At the ωB97M-V/SMD//B3LYP-D4 with 12 explicit outer waters plus a DLPNO-CCSD(T) correction found without them level, [Sn(OH)6]²⁻(aq) + C6H6O2(aq) ⇌ [Sn(C6H4O2)(OH)4]²⁻(aq) + 2 H2O (ligand, in any protonation state: catecholate) (remark: not checked against measurements, and ωB97M-V/SMD's mean absolute error on binding constants is 2.5 log units) shows a log10 of the equilibrium constant at 25 °C of 11.0. According to LC-ωPBE-D3(BJ)/SMD//B3LYP-D4 with no outer waters, the binding of C2H4O2 to [B(C2H3O2)(OH)2] in water to give [B(C2H3O2)2(OH)(H2O)] (ligand, in any protonation state: acetate) (remark: not checked against measurements, and ωB97M-V/SMD's mean absolute error on binding constants is 9.3 log units) has a log10 of the equilibrium constant at 25 °C of -6.8.